Relaxed structures from a DFT study of one V atom on free-standing monolayer 1H-WSe2 with O in place of one Se of the upper face

They can include metastable forms and reference structures, such as a clean host or a free molecule. Learned potentials proposed many of the starting structures, and made any amorphous part.

A slab (OSe53VW27, net moment 3 μB), relaxed in r2SCAN+rVV10:
82
Lattice="14.8463 8.5715 0 -14.8463 8.5715 0 0 0 17" pbc="T T F"
Se 0.01 0.006 6.214
Se -4.944 2.866 6.421
Se -1.647 2.856 6.397
Se 1.672 2.859 6.38
Se -9.882 5.717 6.408
Se -6.585 5.722 6.43
Se -3.291 5.714 6.427
Se 0.013 5.721 6.414
Se 3.314 5.714 6.428
Se 6.613 5.721 6.433
Se -11.532 8.59 6.374
Se -8.236 8.58 6.424
Se -4.935 8.576 6.436
Se -1.638 8.572 6.433
Se 1.664 8.573 6.431
Se 4.962 8.575 6.437
Se 8.263 8.582 6.427
Se 11.56 8.587 6.397
Se -9.879 11.436 6.417
Se -6.583 11.433 6.431
Se -3.281 11.433 6.428
Se 0.013 11.425 6.417
Se 3.308 11.431 6.424
Se 6.609 11.431 6.43
Se -4.938 14.289 6.414
Se -1.63 14.283 6.38
Se 1.651 14.281 6.374
W -1.554 0.909 7.987
W -11.557 6.684 8.044
W -13.253 9.487 7.981
W 0.013 15.323 7.982
W -6.59 3.817 8.093
W -3.283 3.801 8.079
W 0.017 3.797 8.061
W 3.305 3.791 8.076
W -8.246 6.675 8.087
W -4.935 6.668 8.099
W -1.636 6.659 8.092
W 1.66 6.66 8.091
W 4.96 6.666 8.099
W 8.271 6.676 8.092
W -9.906 9.53 8.074
W -6.59 9.529 8.097
W -3.283 9.532 8.098
W 0.014 9.529 8.094
W 3.309 9.531 8.097
W 6.614 9.528 8.099
W 9.923 9.531 8.079
W -8.236 12.384 8.094
W -4.928 12.392 8.091
W -1.621 12.403 8.076
W 1.65 12.402 8.074
W 4.952 12.393 8.087
W -3.27 15.247 8.061
O -14.803 8.558 9.064
Se 1.623 2.774 9.718
Se -9.919 5.738 9.737
Se 0.014 5.692 9.748
Se -11.625 8.582 9.705
Se -4.913 14.302 9.748
Se -1.581 14.367 9.718
Se 1.612 14.366 9.704
Se -1.579 2.805 9.767
Se -4.929 2.857 9.752
Se -6.596 5.722 9.758
Se -3.278 5.699 9.76
Se 3.304 5.692 9.754
Se 6.618 5.719 9.759
Se -8.262 8.579 9.752
Se -4.936 8.577 9.764
Se -1.634 8.569 9.759
Se 1.661 8.569 9.759
Se 4.96 8.575 9.764
Se 8.282 8.579 9.76
Se 11.638 8.554 9.767
Se -9.898 11.423 9.751
Se -6.581 11.437 9.759
Se 0.015 11.449 9.75
Se 6.603 11.44 9.758
Se -3.268 11.453 9.753
Se 3.296 11.454 9.752
V -0.84 0.497 10.786

A slab (OSe53VW27, net moment 3 μB), relaxed in r2SCAN+rVV10:
82
Lattice="14.8463 8.5715 0 -14.8463 8.5715 0 0 0 17" pbc="T T F"
Se -1.652 2.921 6.519
Se 1.65 2.921 6.519
Se -11.508 8.528 6.535
Se 11.505 8.528 6.535
Se -4.951 2.87 6.578
Se 4.949 2.87 6.578
Se -6.6 5.727 6.588
Se -3.307 5.726 6.591
Se -0.001 5.743 6.589
Se 3.304 5.726 6.592
Se 6.597 5.727 6.588
Se -8.237 8.577 6.585
Se -4.944 8.588 6.597
Se -1.649 8.592 6.606
Se 1.647 8.592 6.606
Se 4.942 8.588 6.597
Se 8.235 8.577 6.585
Se -6.593 11.44 6.597
Se 6.591 11.44 6.597
Se -3.289 11.454 6.617
Se -0.001 11.454 6.627
Se 3.287 11.454 6.617
Se -4.94 14.288 6.605
Se 4.937 14.288 6.605
Se -0.001 17.139 6.601
Se -1.573 14.344 6.716
Se 1.57 14.344 6.716
W -1.706 1.023 8.138
W 1.704 1.023 8.138
W -3.292 3.805 8.24
W -0.001 3.82 8.233
W 3.289 3.805 8.241
W -9.9 9.532 8.234
W 9.897 9.532 8.234
W -6.597 3.821 8.252
W 6.594 3.821 8.253
W -11.535 6.681 8.282
W -8.247 6.674 8.257
W -4.953 6.678 8.259
W -1.654 6.676 8.26
W 1.652 6.676 8.26
W 4.95 6.678 8.259
W 8.245 6.674 8.257
W 11.533 6.681 8.282
W -6.6 9.533 8.26
W -3.303 9.536 8.272
W -0.001 9.538 8.281
W 3.3 9.536 8.272
W 6.598 9.533 8.26
W -4.954 12.392 8.275
W -1.649 12.375 8.308
W 1.647 12.375 8.308
W 4.951 12.392 8.275
W -0.001 15.387 8.469
Se -4.947 2.859 9.906
Se 4.945 2.859 9.907
Se -9.882 5.728 9.94
Se -6.598 5.723 9.923
Se -3.304 5.71 9.916
Se -0.001 5.719 9.913
Se 3.301 5.71 9.916
Se 6.595 5.723 9.923
Se 9.88 5.728 9.94
Se -11.583 8.608 9.891
Se -8.261 8.584 9.917
Se -4.957 8.578 9.93
Se -1.655 8.573 9.936
Se 1.653 8.573 9.936
Se 4.954 8.578 9.93
Se 8.259 8.584 9.917
Se 11.58 8.608 9.89
Se -6.612 11.436 9.927
Se 6.61 11.436 9.927
V -0.001 0.782 9.984
Se -1.623 2.862 9.955
Se 1.62 2.862 9.955
Se -3.319 11.427 9.952
Se -0.001 11.427 9.97
Se 3.317 11.427 9.952
Se -1.702 14.27 9.975
Se 1.699 14.27 9.975
O -0.001 16.346 10.481

A slab (OSe53VW27, net moment 3 μB), relaxed in r2SCAN+rVV10:
82
Lattice="14.8463 8.5715 0 -14.8463 8.5715 0 0 0 17" pbc="T T F"
Se -0.003 16.53 6.108
Se -1.713 14.265 7.347
Se 1.711 14.265 7.347
Se -1.654 2.856 7.362
Se 1.647 2.854 7.363
Se -11.422 8.611 7.409
Se 11.423 8.613 7.412
Se -0.001 11.425 7.443
Se -9.855 5.716 7.463
Se -6.588 5.715 7.499
Se -3.312 5.694 7.493
Se -0.002 5.728 7.453
Se 3.308 5.692 7.493
Se 6.585 5.714 7.499
Se 9.853 5.717 7.463
Se -8.202 8.576 7.498
Se -4.934 8.573 7.498
Se -1.653 8.566 7.478
Se 1.65 8.566 7.478
Se 4.932 8.572 7.498
Se 8.2 8.576 7.498
Se -9.864 11.419 7.507
Se -6.6 11.425 7.493
Se -3.308 11.426 7.458
Se 3.305 11.426 7.458
Se 6.597 11.424 7.493
Se 9.861 11.419 7.507
V 0 0.945 7.703
W -0.001 15.38 8.793
W -3.295 3.77 9.149
W -0.005 3.815 9.093
W 3.291 3.768 9.149
W 1.643 6.65 9.139
W -11.538 6.716 9.067
W -1.646 6.651 9.14
W 11.537 6.716 9.067
W -3.283 9.539 9.148
W -0.001 9.531 9.131
W 3.28 9.538 9.148
W -12.917 9.569 9.135
W 12.918 9.576 9.136
W -4.943 12.384 9.134
W -1.648 12.423 9.084
W 1.646 12.423 9.084
W 4.941 12.383 9.134
W 6.609 3.814 9.169
W -8.229 6.675 9.16
W -4.942 6.667 9.164
W 4.939 6.666 9.164
W 8.227 6.676 9.16
W -9.845 9.507 9.179
W -6.572 9.528 9.171
W 6.57 9.527 9.171
W 9.842 9.507 9.179
W 8.234 12.386 9.169
O -0.001 0.154 9.539
Se -1.534 14.454 10.627
Se 1.532 14.454 10.626
Se -1.624 2.835 10.815
Se 1.618 2.832 10.811
Se -6.596 5.719 10.835
Se -3.292 5.684 10.811
Se -0.002 5.686 10.795
Se 3.288 5.682 10.81
Se 6.593 5.719 10.834
Se -8.205 8.564 10.848
Se -4.913 8.58 10.828
Se -1.637 8.572 10.805
Se 1.634 8.571 10.804
Se 4.911 8.579 10.828
Se 8.203 8.564 10.848
Se -9.893 11.427 10.829
Se -6.572 11.444 10.827
Se 6.569 11.443 10.827
Se 9.89 11.428 10.829
Se -3.26 11.479 10.791
Se -0.001 11.485 10.759
Se 3.257 11.478 10.791
Se -4.912 14.298 10.774
Se 4.91 14.297 10.774
Se -11.495 8.496 10.892
Se 11.494 8.498 10.89

A slab (OSe53VW27, net moment 3 μB), relaxed in r2SCAN+rVV10:
82
Lattice="14.8463 8.5715 0 -14.8463 8.5715 0 0 0 17" pbc="T T F"
Se 0.007 0.007 6.214
Se -4.951 2.867 6.416
Se -1.655 2.861 6.38
Se 1.663 2.857 6.397
Se 4.961 2.868 6.421
Se -9.892 5.719 6.414
Se -6.597 5.723 6.433
Se -3.298 5.716 6.428
Se 0.004 5.723 6.414
Se 3.308 5.715 6.427
Se 6.602 5.723 6.43
Se 9.899 5.719 6.408
Se -11.543 8.589 6.397
Se -8.246 8.584 6.427
Se -4.945 8.577 6.437
Se -1.647 8.575 6.431
Se 1.655 8.574 6.433
Se 4.952 8.578 6.437
Se 8.252 8.582 6.424
Se 11.549 8.592 6.374
Se -6.592 11.433 6.43
Se -3.291 11.433 6.424
Se 0.004 11.427 6.417
Se 3.298 11.435 6.428
Se 6.599 11.435 6.431
Se -1.634 14.282 6.374
Se 1.647 14.284 6.38
W -1.577 0.918 7.981
W 1.57 0.91 7.987
W 11.574 6.686 8.044
W 0.003 15.324 7.981
W -6.594 3.814 8.094
W -3.288 3.793 8.076
W -0.001 3.799 8.061
W 3.299 3.803 8.079
W 6.607 3.818 8.093
W -11.56 6.677 8.061
W -8.255 6.677 8.092
W -4.943 6.668 8.099
W -1.643 6.662 8.091
W 1.652 6.661 8.092
W 4.951 6.67 8.099
W 8.263 6.677 8.087
W -9.907 9.532 8.079
W -6.598 9.53 8.099
W -3.292 9.533 8.097
W 0.003 9.531 8.094
W 3.3 9.534 8.099
W 6.607 9.531 8.097
W 9.923 9.532 8.074
W -4.936 12.394 8.087
W -1.634 12.404 8.074
W 1.638 12.404 8.076
W 4.945 12.394 8.091
O 14.819 8.559 9.064
Se -1.607 2.776 9.718
Se -9.917 5.732 9.748
Se 0.002 5.694 9.748
Se 9.936 5.74 9.737
Se 11.642 8.583 9.704
Se -1.595 14.367 9.704
Se 1.598 14.368 9.718
Se 1.595 2.806 9.767
Se -4.932 2.853 9.75
Se 4.945 2.859 9.752
Se -6.602 5.721 9.759
Se -3.287 5.694 9.753
Se 3.295 5.7 9.76
Se 6.613 5.724 9.758
Se -11.622 8.555 9.767
Se -8.266 8.58 9.76
Se -4.944 8.577 9.764
Se -1.644 8.571 9.759
Se 1.65 8.571 9.759
Se 4.953 8.579 9.764
Se 8.278 8.581 9.752
Se -6.586 11.442 9.758
Se 6.598 11.439 9.759
Se -3.279 11.456 9.752
Se 0.002 11.451 9.751
Se 3.285 11.455 9.754
V 0.856 0.498 10.786

A slab (OSe53VW27, net moment 3 μB), relaxed in r2SCAN+rVV10:
82
Lattice="14.8463 8.5715 0 -14.8463 8.5715 0 0 0 17" pbc="T T F"
Se -0.05 17.11 5.669
Se 1.687 2.825 5.852
Se 3.3 5.781 5.904
Se -11.548 8.577 5.94
Se 11.54 8.588 5.941
Se -1.657 14.254 5.929
Se 1.649 14.27 5.936
Se -4.929 2.87 6.019
Se -1.598 2.864 5.97
Se -9.905 5.723 6.014
Se -6.598 5.719 6.047
Se -3.291 5.694 6.034
Se 0.005 5.654 5.993
Se 6.606 5.706 5.991
Se -1.655 8.543 6.02
Se -8.267 8.573 6.037
Se -4.959 8.558 6.048
Se 1.642 8.581 5.99
Se 4.961 8.598 5.996
Se 8.257 8.581 6.003
Se -9.881 11.409 5.968
Se -6.612 11.42 6.028
Se -3.309 11.404 6.01
Se -0.005 11.411 5.988
Se 3.305 11.438 5.999
Se 6.611 11.445 6.026
Se -4.96 14.269 5.98
W 1.502 0.88 7.469
W 3.275 3.857 7.529
W 13.311 9.45 7.525
W -0.007 15.328 7.508
W 0.151 3.702 7.623
W 1.661 6.648 7.627
W -11.602 6.697 7.626
W 4.945 6.67 7.632
W -1.644 12.387 7.644
W 1.633 12.395 7.644
W -3.283 15.246 7.604
W -6.582 3.807 7.699
W -3.245 3.771 7.675
W 6.566 3.818 7.666
W -1.624 6.627 7.678
W -8.271 6.675 7.7
W -4.937 6.651 7.71
W 8.257 6.667 7.657
W -9.954 9.526 7.671
W -6.621 9.523 7.705
W -3.294 9.513 7.693
W -0.002 9.516 7.666
W 3.295 9.531 7.659
W 6.609 9.529 7.676
W 9.93 9.524 7.658
W -4.948 12.382 7.673
W 4.939 12.391 7.68
O -0.001 17.117 8.525
Se -1.479 2.725 9.267
Se -4.898 2.835 9.344
Se 0.07 5.605 9.297
Se 3.28 5.688 9.279
Se 6.588 5.731 9.318
Se 9.932 5.737 9.31
Se -1.628 8.541 9.345
Se 1.65 8.547 9.314
Se -11.71 8.62 9.339
Se 4.943 8.563 9.32
Se 8.279 8.57 9.327
Se 11.665 8.576 9.263
Se -6.619 11.449 9.343
Se -3.283 11.445 9.336
Se -0.004 11.44 9.317
Se 3.273 11.442 9.327
Se 6.596 11.43 9.349
Se 4.884 14.312 9.33
Se -1.595 14.363 9.252
Se 1.563 14.361 9.263
V 2.314 2.421 9.44
Se 4.856 2.859 9.352
Se -6.606 5.712 9.366
Se -3.255 5.667 9.355
Se -8.301 8.584 9.358
Se -4.949 8.569 9.365
Se 1.343 2.924 11.331

A slab (OSe53VW27, net moment 3 μB), relaxed in r2SCAN+rVV10:
82
Lattice="14.8463 8.5715 0 -14.8463 8.5715 0 0 0 17" pbc="T T F"
Se -0.232 17.007 6.543
Se -1.657 2.845 6.915
Se 9.829 5.675 6.94
Se 3.298 5.904 6.887
Se -8.099 8.485 6.897
Se 11.44 8.55 6.87
Se -0.023 11.424 6.939
Se -1.737 14.194 6.855
Se 1.629 14.264 6.888
Se 1.657 2.863 7.011
Se -9.873 5.714 6.968
Se -6.56 5.679 6.985
Se -3.281 5.691 6.981
Se 0.012 5.735 6.98
Se 6.561 5.707 6.995
Se -4.91 8.541 6.994
Se -11.521 8.579 7.002
Se -1.646 8.563 6.97
Se 1.634 8.629 6.974
Se 4.952 8.632 6.983
Se 8.21 8.566 6.955
Se -6.629 11.397 7
Se -3.334 11.39 6.954
Se 6.605 11.443 6.968
Se 9.895 11.416 6.953
Se 3.296 11.453 6.965
Se 4.9 2.836 7.1
W -13.67 9.2 8.377
W -0.117 15.246 8.448
W 13.176 9.406 8.461
W -3.333 15.216 8.548
W -3.283 3.755 8.618
W -0.032 3.811 8.62
W -1.638 6.667 8.643
W 8.222 6.671 8.63
W -3.277 9.513 8.647
W 9.877 9.505 8.605
W -0.02 9.554 8.634
W 3.287 9.572 8.643
W 6.607 9.556 8.643
W -4.963 12.355 8.631
W -1.683 12.369 8.596
W 1.609 12.409 8.599
W 4.954 12.393 8.634
W 8.267 12.354 8.642
W 3.268 15.201 8.595
V 3.191 1.863 8.717
W 6.611 3.821 8.681
W 3.27 4.245 8.693
W -8.196 6.643 8.657
W -4.918 6.632 8.656
W 1.659 6.74 8.653
W 4.934 6.742 8.659
W -9.563 9.292 8.693
W -6.558 9.475 8.67
O -0.207 16.994 9.556
Se -1.615 2.708 10.231
Se 11.584 8.537 10.218
Se -1.664 14.322 10.214
Se 1.533 14.364 10.212
Se 4.923 2.853 10.312
Se 1.674 2.959 10.305
Se -6.559 5.661 10.321
Se -3.264 5.656 10.303
Se 0 5.711 10.298
Se 6.593 5.74 10.321
Se 9.902 5.717 10.265
Se -11.567 8.543 10.267
Se -4.887 8.54 10.325
Se -1.636 8.57 10.315
Se 1.624 8.646 10.314
Se 8.255 8.571 10.3
Se 4.956 8.652 10.316
Se -6.586 11.417 10.325
Se -3.299 11.434 10.298
Se 6.601 11.447 10.313
Se 9.923 11.386 10.294
Se -0.026 11.47 10.281
Se 3.265 11.488 10.29
Se 4.923 14.291 10.289
Se 3.303 5.944 10.449
Se -8.084 8.464 10.457

A slab (OSe53VW27, net moment 3 μB), relaxed in r2SCAN+rVV10:
82
Lattice="14.8463 8.5715 0 -14.8463 8.5715 0 0 0 17" pbc="T T F"
Se -0.398 16.65 6.475
Se 1.885 3.464 6.629
Se -1.522 2.776 6.88
Se 11.431 8.494 6.941
V 0.785 1.453 6.996
Se -4.933 2.848 7.023
Se -3.27 5.706 7.032
Se 0.028 5.854 7.008
Se -1.723 14.097 7.041
Se -6.609 5.725 7.074
Se 6.621 5.743 7.118
Se -9.949 5.759 7.105
Se 3.416 5.886 7.1
Se -8.288 8.59 7.097
Se -4.948 8.558 7.091
Se -1.64 8.592 7.103
Se 1.684 8.628 7.115
Se 4.979 8.628 7.132
Se 8.232 8.573 7.091
Se -6.583 11.414 7.102
Se -3.313 11.376 7.11
Se 0.008 11.4 7.12
Se 3.308 11.44 7.122
Se -9.826 11.466 7.059
Se 6.601 11.451 7.095
Se -4.984 14.234 7.075
Se 1.646 14.229 7.054
Se -11.806 8.752 7.244
W 0.153 3.885 8.544
W 13.228 9.289 8.46
W -3.216 3.752 8.633
W -0.078 15.169 8.609
W -6.563 3.812 8.725
W 3.407 3.912 8.682
W -4.926 6.637 8.726
W -1.63 6.656 8.721
W 1.679 6.71 8.746
W 9.935 9.514 8.698
W -3.307 15.201 8.684
W -8.269 6.681 8.75
W 5.009 6.738 8.808
W 8.275 6.672 8.768
W -6.602 9.507 8.759
W -3.305 9.494 8.777
W 0.013 9.518 8.789
W -9.92 9.601 8.754
W 3.323 9.556 8.804
W 6.629 9.562 8.781
W -1.667 12.316 8.784
W -8.216 12.395 8.767
W -4.943 12.357 8.774
W 1.642 12.384 8.779
W 4.955 12.411 8.768
W 3.214 15.267 8.765
W -13.453 9.359 9.086
O -0.184 16.95 9.652
Se -1.481 2.695 10.142
Se -4.845 2.854 10.34
Se 1.694 2.919 10.318
Se -3.251 5.615 10.348
Se 11.656 8.56 10.313
Se 4.957 2.907 10.415
Se -6.584 5.71 10.393
Se 0.023 5.664 10.353
Se -9.936 5.752 10.414
Se 3.332 5.752 10.422
Se -4.955 8.519 10.421
Se -1.645 8.525 10.43
Se -8.276 8.586 10.412
Se 8.315 8.598 10.415
Se -6.589 11.407 10.436
Se 6.643 11.477 10.425
Se -4.912 14.287 10.415
Se -1.652 14.292 10.377
Se 1.552 14.341 10.399
Se 6.648 5.727 10.453
Se -11.509 8.559 10.525
Se 1.667 8.575 10.455
Se 4.993 8.629 10.476
Se -3.311 11.391 10.458
Se 0.006 11.417 10.458
Se 3.312 11.473 10.454

A slab (OSe53VW27, net moment 3 μB), relaxed in r2SCAN+rVV10:
82
Lattice="14.8463 8.5715 0 -14.8463 8.5715 0 0 0 17" pbc="T T F"
Se 2.011 3.034 5.783
Se 0.028 0.03 7.524
V 0.938 2.411 7.586
Se -1.602 2.842 7.746
Se 11.558 8.578 7.748
Se 4.864 2.836 7.826
Se -4.933 2.863 7.804
Se 3.242 5.63 7.837
Se -6.595 5.71 7.826
Se -3.281 5.713 7.832
Se 6.573 5.69 7.807
Se -1.64 8.546 7.841
Se 1.649 8.541 7.842
Se 4.931 8.538 7.823
Se -11.559 8.593 7.826
Se -8.262 8.565 7.828
Se -4.947 8.559 7.832
Se 8.248 8.562 7.799
Se -6.622 11.41 7.813
Se -3.294 11.415 7.81
Se 0.009 11.406 7.816
Se 3.294 11.416 7.826
Se 6.595 11.413 7.817
Se -4.953 14.269 7.781
Se -1.61 14.279 7.767
Se 1.658 14.278 7.791
Se 4.95 14.281 7.817
Se 0.019 5.678 7.854
W 9.93 9.516 9.445
W 13.296 9.457 9.363
W -3.272 15.243 9.415
W 0.02 15.36 9.381
W 3.147 3.697 9.47
W -3.264 3.789 9.474
W 6.569 3.793 9.476
W -4.941 6.649 9.496
W -1.64 6.644 9.518
W 1.638 6.632 9.513
W 4.928 6.624 9.484
W -8.253 6.657 9.492
W 8.251 6.652 9.457
W -13.253 9.423 9.503
W -9.925 9.513 9.493
W -6.607 9.513 9.488
W -3.295 9.52 9.491
W 0.004 9.515 9.501
W 3.297 9.511 9.495
W 6.6 9.501 9.475
W -4.951 12.376 9.463
W -1.634 12.391 9.461
W 1.638 12.39 9.479
W 4.947 12.373 9.484
W 8.254 12.366 9.477
W 3.291 15.237 9.477
W 0.027 3.803 9.563
O 14.814 8.564 10.422
Se -1.625 2.737 11.121
Se 4.88 2.858 11.129
Se 3.283 5.614 11.138
Se 6.6 5.697 11.134
Se 4.95 8.539 11.146
Se 8.28 8.557 11.12
Se 11.643 8.565 11.073
Se -6.609 11.43 11.137
Se -0.005 11.443 11.147
Se 3.288 11.435 11.15
Se 6.602 11.407 11.141
Se 9.924 11.407 11.125
Se -3.291 11.451 11.135
Se -4.917 14.296 11.105
Se 4.936 14.275 11.149
Se -1.59 14.362 11.079
Se 1.585 14.357 11.109
Se 1.59 2.721 11.213
Se -6.599 5.694 11.152
Se -3.292 5.67 11.161
Se 0.006 5.717 11.217
Se -11.57 8.542 11.179
Se -8.261 8.567 11.157
Se -4.949 8.565 11.155
Se -1.652 8.571 11.166
Se 1.657 8.559 11.167
